Calculated properties

With HSE06+BSE, we obtain for GaAl3N4 (P-43m) (at 5 GPa) a n(589 nm) with excitonic effects of 2.239. With r2SCAN, we obtain for CdSeTe₃Zn₃ (Pmm2) a me* of 0.11 mₑ. With PBEsol, we obtain for Ag₂Ba (P6/mmm) an E_form of -0.24 eV atom⁻¹. Calculations on AgNi₂Pt₃ (P4/mmm) with LDA yield a magnetic moment of 0.25 μB per atom.